Computed values

H/Si(110) with one H atop every surface Si atom, one impact of a neutral 25 eV Ar atom, incident along the surface normal, on a trajectory passing 1.30 Å from the H atom 1.2 Å above the top and 1.31 Å from the Si atom at the top, substrate at 0 K, at the moment of maximum force on the projectile | r2SCAN+rVV10 on r2SCAN geometries (remark: not checked against measurements; one trajectory, not a mean) | potential energy (relative to the slab at rest and the projectile far away): 14.90 eV
reconstructed adsorbate-free β-Si3N4(0001), one impact of a neutral 25 eV Ar atom, perpendicular incidence, impact site 0.1 Å from the centre of the largest hollow among the top atoms, path missing N (1.7 Å below the top) by 0.24 Å and Si (1.9 Å below the top) by 1.54 Å, slab temperature 0 K, at the time of peak projectile force | DFT-r2SCAN (remark: not checked against measurements; one trajectory, not a mean) | potential energy (relative to the slab at rest and the projectile far away): 10.21 eV
α-quartz SiO2(0001) with a geminal silanol density of 9.7 nm⁻², one impact of a neutral 25 eV Ar atom, incident along the normal, aimed at a point 0.1 Å from the highest Si atom, on a line that passes 1.36 Å from O at the top and 1.42 Å from O 0.2 Å below the top, slab at 0 K, at the moment of the greatest force on the projectile | DFT-r2SCAN (remark: not checked against measurements; one trajectory, not a mean) | potential energy (relative to the slab at rest and the projectile far away): 10.89 eV
hydroxylated monoclinic HfO2(-111), with 2.3 terminal OH, 2.3 bridging OH and 2.3 H2O per nm², one impact of a neutral 25 eV Ar atom, incident along the normal, aimed at a point 0.1 Å from the highest Hf atom, on a line that passes 1.78 Å from O 1.0 Å below the top and 0.10 Å from Hf 2.1 Å below the top, slab at 0 K, at the moment of the greatest force on the projectile | RPBE on r2SCAN geometries (remark: not checked against measurements; one trajectory, not a mean) | potential energy (relative to the slab at rest and the projectile far away): 20.98 eV
pristine Mo(110), one impact of a neutral 25 eV Xe atom, arriving at 90° to the surface plane, directed at a point 0.1 Å from the highest molybdenum atom, line of approach 0.10 Å from top Mo and 1.47 Å from Mo 2.1 Å down from the top, target at 0 K, as the force on the impinging particle reaches its maximum | r2SCAN+rVV10 on r2SCAN geometries (remark: not checked against measurements; one trajectory, not a mean) | potential energy (relative to the slab at rest and the projectile far away): 11.71 eV
pristine Cu(111), one impact of a neutral 25 eV Xe atom, impacting along the normal, in-plane distances 0.71 Å and 1.90 Å from two uppermost Cu atoms, at 0 K, when the force on the projectile peaks | DFT-r2SCAN (remark: not checked against measurements; one trajectory, not a mean) | potential energy (relative to the slab at rest and the projectile far away): 9.14 eV
freestanding graphene, one impact of a neutral 25 eV Ar atom, incidence angle 0° from the normal, aiming point displaced 0.1 Å from the centre of the widest gap between the outermost atoms, closest approach of the incident line 1.32 Å to one topmost C and 1.36 Å to another, substrate temperature 0 K, at the moment of largest force on the projectile | r2SCAN+rVV10 on r2SCAN geometries (remark: not checked against measurements; one trajectory, not a mean) | potential energy (relative to the slab at rest and the projectile far away): 14.58 eV
Cl-terminated Si0.5Ge0.5(100)-(2×1) (one Cl per dimer atom), one impact of a neutral 15 eV Ar atom, incident along the surface normal, on a trajectory passing 0.53 Å from the Cl atom 2.0 Å above the top and 1.22 Å from the Ge atom at the top, substrate at 0 K, at the moment of maximum force on the projectile | DFT-r2SCAN (remark: not checked against measurements; one trajectory, not a mean) | potential energy (relative to the slab at rest and the projectile far away): 7.63 eV